* H_S point defect in suspended monolayer 2H-MoS$_2$: rev-vdW-DF2 (remark: a lower bound, as the guest's own compounds aren't counted; not checked against measurements) neutral defect formation energy (Mo-rich, H from H$_2$ gas) 1.27 eV, neutral defect formation energy (S-rich, H from H$_2$ gas) 2.61 eV
* acetic acid adsorbed on Mo(110), with half a layer of O in threefold hollows (2×1), coverage 0.89 per nm², intact: r2SCAN+rVV10 deformation energy of the substrate 0.15 eV, molecular deformation energy on adsorption 0.34 eV, interaction term of the adsorption energy, with adsorbate and surface in their deformed geometries -1.97 eV, nonlocal vdW term of the adsorption energy -0.35 eV